* the product complex of the gas-phase ligand exchange InHF2 + AlH3 → InH2F + AlH2F, singlet: ωB97X-D3(BJ) F-Al Mayer bond order (additional bond between the two reactants) 0.76, total Hirshfeld charge on the first reactant's atoms -0.12 e
* the product complex of the gas-phase ligand exchange NbHF4 + AlH3 → NbH2F3 + AlH2F, singlet: ωB97X-D3(BJ) F-Al Mayer bond order (additional bond between the two reactants) 0.66, total Hirshfeld charge on the first reactant's atoms -0.17 e